First-principles data

Compound, Symmetry, Case, Method, Remark, Result
Al₇BN₈, "Cm, No. 8", "platinum interstitial defect, an ordered alloy", DD-RSH-CAM, a lower state may be missing; this method missed its lab check on levels, FWHM at 300 K of the luminescence from electron capture by a centre of charge +1 0.67 eV
ScAl7N8, Cm, "Cd on Al's site, an ordered alloy, on the 2a site with 4 N neighbours at a mean 1.91 Å", HSE, not checked against measurements, FWHM at 300 K of the luminescence from electron capture by a centre of charge 0 0.49 eV
ordered In₀.₂₅Al₀.₇₅P, "P4̄3m, No. 215", "molybdenum on the indium site, an ordered alloy", DD-RSH-CAM, -, full width at half maximum of the emission band at 300 K for hole capture at charge 0 0.29 eV
Dy2O3, Ia-3, "Pd on Dy's site, on the 8a site with 6 O neighbours at a mean 2.28 Å", HSE, -, FWHM at 300 K of the luminescence from electron capture by a centre of charge 0 0.77 eV
luzonite Ga₀.₇₅Al₀.₂₅As, -, "nickel on the gallium site, an ordered alloy", HSE, a charge may not be stable; this method missed its lab check on levels, full width at half maximum of the emission band at 300 K for hole capture at charge -2 0.23 eV